Simulation summary

Formula; Space group; Theory; Result
orthorhombic AgCa₂Te₄Tm; Cmmm, #65; HSEsol; "calculated density 6.10 g cm⁻³; decomposition energy (negative if stable) 53 meV per atom"
orthorhombic Cs₂P₂Se₆; Immm, #71; r2SCAN+rVV10; "calculated density 4.13 g cm⁻³; decomposition energy (negative if stable) -5 meV per atom; energy of cohesion 3.16 eV/atom"